The reaction Ca* + 2 F* + Sn(acac)2(g) → Ca vacancy + CaF(acac)(g) + SnF(acac)(g) at a top Ca atom (originally bonded to 7 F) on CaF2(111) (1.52 nm² slab cell) was studied in RPBE//r²SCAN+rVV10 (remark: r2SCAN+rVV10 missed its lab check on which materials etch), where its ΔE_rxn per atom removed (overall reaction) equals 3.71 eV. Within ωB97M-V//ωB97X-D3(BJ), gaseous Ni(CO)4 (name: tetracarbonylnickel) (remark: the ion is at best metastable) is found to have a C 2p contribution to the orbital occupied by the extra electron at the optimized anion geometry of 60 %, an O 2p contribution to the orbital occupied by the extra electron at the optimized anion geometry of 27 %, a weight of the relaxed anion's excess-electron orbital outside the span of the occupied free-atom shells of 9 % and a root-mean-square orbital radius r_rms of the excess electron (relaxed anion) of 2.4 Å.